DyHg7 [I4/mmm]
functional: DFT-r2SCAN
ΔHf: -0.19 eV/atom

Hg3AlSn2F9 [C2/m, #12]
functional: B3LYP
ΔHf: -2.31 eV/atom

Li2Ni19Si6O32 [C2/m, #12]
functional: DFT-r2SCAN
calculated band gap: 2.09 eV

Mn3Co3GeSiP [P-6, #174]
functional: DFT-r2SCAN
total magnetic moment per atom: 1.29 μB per atom